DFT results

compound & symmetry & case & functional & remark & result \\
\hline
single gas-phase pair of neutral Ca and Rb atoms & - & lowest electronic state found, head-on collision, by centre-of-mass energy & scalar-relativistic MP2 & not checked against measurements & r_min at 1 eV 3.006 angstrom; r_min at 3 eV 2.409 angstrom; r_min at 10 eV 1.851 angstrom; r_min at 30 eV 1.465 angstrom; r_min at 100 eV 1.100 angstrom; r_min at 300 eV 0.816 angstrom \\
beta-Ga₂O₃ & - & carbon–chlorine defect pair (CO–ClO), in its lowest form at each charge & DD-r²SCAN & not checked against measurements & minimum eigenvalue of the elastic dipole tensor P(q = -1), electron chemical potential at the VBM (positive for a defect that expands the host) 24.2 eV; middle of the three eigenvalues of the elastic dipole P, charge state q = -1, Fermi level pinned at the VBM, P > 0 for expansion 24.6 eV; largest principal value of the elastic dipole tensor in charge state -1 with the Fermi level at the VBM (positive for lattice expansion) 25.1 eV \\
Zr5AgIn3 & P63/mcm & r2SCAN structure & r²SCAN + Boltzmann transport with a constant mean free path & not checked against measurements & transverse ordinary magnetoresistance Δρ/ρ0 (three-axis mean, B × mean free path = 100 T·nm) 5.9 %; transverse ordinary magnetoresistance Δρ/ρ0 (three-axis mean, B × mean free path = 1000 T·nm) 110 %; longitudinal orbital MR (three-axis average, field × mean free path = 100 T nm) 3.5 %; longitudinal orbital MR (three-axis average, field × mean free path = 1000 T nm) 46 % \\
LaNiSb & P6₃/mmc, hexagonal & r2SCAN structure & LAK + Boltzmann transport with a constant relaxation time & the same calculation in r2SCAN missed its lab check on Hall coefficients for a constant mean free path; the mean Hall coefficient's sign depends on the scattering that is assumed; so anisotropic that a polycrystal's value can lie far from the mean & normal Hall coefficient at 295 K (low field along a, negative for n-type conduction) 12.1 ×10⁻¹⁰ m³/C; low-field ordinary Hall coeff. (295 K, B ∥ c, n-type negative) 18.0 ×10⁻¹⁰ m³/C; direction-averaged ordinary low-field Hall coefficient RH at 295 K (negative for electrons) 14.1 ×10⁻¹⁰ m³/C \\